DFT results

ZrFe4Si3 in P4/mmm by SevenNet-0 (machine-learned potential) → volume per atom 11.9 Å^3/atom
BeHgS2 in Cm by DFT-HSE06 → volume per atom 19.2 Å^3/atom
PtRuMoW in Ama2 by SevenNet-0 (machine-learned potential) → volume per atom 15.5 Å^3/atom
LuLi2O6I in R-3, at 8 GPa by CHGNet 0.3.0+D3(BJ) (machine-learned potential) → volume per atom 10.5 Å^3/atom
FrRuF6 in R-3 by DFT-PBEsol → volume per atom 19.0 Å^3/atom
GaV5 in Cmmm by DFT-HSE06 → volume per atom 13.3 Å^3/atom
Cd5MgTe6 in R3 by DFT-r2SCAN → volume per atom 35.0 Å^3/atom
ordered GeZr0.5Ti0.5O4 in Cmm2 by DFT-HSE06 → volume per atom 10.4 Å^3/atom